{"compound": "regular Si-N bond near the interface of Si3N4 on the polar faces of GaN", "system": "1.1 Å into the amorphous Si3N4 from interface 2, the N face, (000-1), of GaN against Si3N4, total charge 0, reaction: Si-N + H2O → Si-OH + H-N", "method": "r2SCAN meta-GGA", "remark": "one path at one site in one model; the bonds that change differ from those named; an end point may not be fully relaxed; may include a change elsewhere in the stack; more than one step, with one saddle converged; not checked against measurements", "activation energy of the forward reaction [eV]": 1.65}